First-principles data

[r2SCAN+rVV10] a bilayer of H-MoSTe (Te-Mo-S from the bottom) on H-MoSTe (S-Mo-Te from the bottom) with its upper layer shifted 1/6 of the cell's long diagonal from AbA AcA stacking, sites lettered from the bottom, anions in capitals, AbA BaB is at 1/3 (remark: not checked against measurements): energy relative to AbA BaB stacking = 50.27 meV per unit cell, interlayer spacing between the facing atomic planes = 4.002 Å
[r2SCAN+rVV10] bilayer of H-WSeTe (Se-W-Te from the bottom) with its upper layer shifted 1/6 of the cell's long diagonal from AbA AcA stacking, sites lettered from the bottom, anions in capitals, AbA BaB is at 1/3 (remark: not checked against measurements): energy relative to AbA BaB stacking = 52.88 meV per unit cell, interlayer spacing between the facing atomic planes = 3.763 Å, electrostatic potential step (vacuum above minus below) = 1406.2 mV